Simulation summary

In experiments on MgSiO3 (enstatite, Pbca), the band gap is 8.8 eV (300 K, normal-incidence specular reflectance). DFT-HSE06 predicts that high-pressure clinoenstatite (MgSiO3) in C2/c has a calculated least direct gap of 6.78 eV.
When Cu2ZnSiSe4 (orthorhombic, Pmn21) is measured, the density is 5.22 g/cm³. DFT-PBE gives kesterite Cu2ZnSiSe4 a density of 5.10 g/cm³ and a cohesive energy of 3.30 eV/atom.
DFT-r2SCAN gives CsKAu2S4 in P4/mbm a density of 5.24 g/cm³, an energy above competing phases of 16 meV/atom and a cohesive energy of 3.22 eV/atom.
DFT-r2SCAN gives UMoC2 in #62 a density of 11.73 g/cm³, an energy above competing phases of -116 meV/atom, a cohesive energy of 6.96 eV/atom and a states at Fermi level of 0.67 per eV per atom.
r2SCAN+rVV10 gives CsVOF3 in P4mm a density of 4.34 g/cm³, an energy above competing phases of 43 meV/atom and a cohesive energy of 4.97 eV/atom.
r2SCAN+U gives MnO2 in #10 a magnetic moment of 0.50 μB per atom.
r2SCAN+U gives Li2CrF6 in P42/mnm (remark: the magnetic order is undecided) a magnetic moment of 0.22 μB per atom.
the free ion's multiplets predicts that Sm3MgC in #221 has a free f ion's effective moment at 300 K of 1.6 μB.